Computed values

HSE06 gives hexagonal Na$_{3}$Sr$_{3}$AsSb$_{2}$ [P$\bar{6}$2m] a wavenumber of the lowest-lying optical phonon at the Brillouin zone centre (negative if imaginary) of 84.02 cm-1.
HSE06 gives VNbP2 [P-3m1] a wavenumber of the lowest-lying optical phonon at the Brillouin zone centre (negative if imaginary) of 234.5 cm-1.
PET-MAD-S 1.6 (machine-learned potential) predicts that tetragonal rubidium potassium selenide (Rb$_{3}$KSe$_{2}$) [P$\bar{4}$m2] has a wavenumber of the lowest-lying optical phonon at the Brillouin zone centre (negative if imaginary) of 53.95 cm-1.
rev-vdW-DF2 predicts that MgCd3S4 [P-43m] has a wavenumber of the lowest-lying optical phonon at the Brillouin zone centre (negative if imaginary) of 47.97 cm-1.
r2SCAN gives orthorhombic intermetallic Rb$_{2}$HgBi [Cmcm] a wavenumber of the lowest-lying optical phonon at the Brillouin zone centre (negative if imaginary) of -43.17 cm-1.
PBEsol predicts that tetragonal intermetallic MoCuZn [P4mm] has a wavenumber of the lowest-lying optical phonon at the Brillouin zone centre (negative if imaginary) of 77.52 cm-1, a basal-plane resistivity due to electron-phonon scattering at 300 K of 11.73 μΩ·cm, a ρ$_{ph}$(300 K) along c of 25.17 μΩ·cm, an electron-phonon coupling strength λ of 0.502 and a conduction-electron mean free path at 300 K of 7.862 nm.
HSE06+D3(BJ) gives trigonal TiSnS$_{2}$Te$_{2}$ [P3m1] (in the unit cell of ZrSnS$_{2}$Te$_{2}$) a wavenumber of the lowest-lying optical phonon at the Brillouin zone centre (negative if imaginary) of 26.81 cm-1.
PBEsol predicts that Cd6Hg2Se5Te3 [P3m1] has a wavenumber of the lowest-lying optical phonon at the Brillouin zone centre (negative if imaginary) of 13.65 cm-1.